DFT results

Task: estimate the HSE06 result for C15 ZrCo2 (Fd-3m).
Answer: spin moment of Zr 0.57 μB and spin moment of Co 2.03 μB